Simulation summary

r2SCAN molecular dynamics gives the recoil ejection of HF from the surface of rearranged form of amorphous HfO2 with F, then modified (added HF: 5.0 per nm²) (kick along the outward normal to the group HF as a whole, which has 1 F-Hf bond to the surface and whose F lies 2.49 Å below the highest atom, 1.19 nm² cell at 0 K, one trajectory after a recoil of 1.587 eV) (remark: may be off, as the trajectory didn't conserve energy well; a learned potential made the glass) a HF displacement along the outward normal at t = 136.3 fs of 3.52 Å and a HF displacement along the outward normal at t = 166.3 fs of 4.02 Å.